First-principles data

Task: estimate the r2SCAN+D3(BJ) result for LiHgBr₃ (C2/m, No. 12) (+0.5% biaxial strain in the (001) plane).
Answer: lowest optical phonon at the zone centre (negative if imaginary) 11.60 cm⁻¹

Task: estimate the PET-OMAD-S (machine-learned potential) result for Au2Cu2SnSb (R3m).
Answer: lowest optical phonon at the zone centre (negative if imaginary) 42.47 cm⁻¹

Task: estimate the DFT-LDA result for ZnY3N (Pmmm) (on the lattice of MgY3N).
Answer: lowest optical phonon at the zone centre (negative if imaginary) 59.90 cm⁻¹

Task: estimate the r2SCAN meta-GGA result for alpha-Al₄SiC₄.
Answer: lowest optical phonon at the zone centre (negative if imaginary) 84.77 cm⁻¹, mean electronic relative permittivity 7.131, long-wavelength refractive index (mean over directions) 2.670 and birefringence (extraordinary less ordinary index) 0.176

Q: What does MACE-MPA-0 (machine-learned potential) give for La₆MnZnN₂ (I4/mmm, No. 139) (-1.2% biaxial strain in the (110) plane)?
A: The lowest optical phonon at the zone centre (negative if imaginary) is 40.73 cm⁻¹.

Task: estimate the MACE-MPA-0 (machine-learned potential) result for BaBeAsH (P3m1, No. 156).
Answer: lowest optical phonon at the zone centre (negative if imaginary) 118.7 cm⁻¹

Task: estimate the r2SCAN meta-GGA result for Sn₇C (Pm, No. 6).
Answer: lowest optical phonon at the zone centre (negative if imaginary) 27.19 cm⁻¹

Task: estimate the GGA-PBEsol result for Cd₆TeS₄Se (Cm, No. 8).
Answer: lowest optical phonon at the zone centre (negative if imaginary) 36.49 cm⁻¹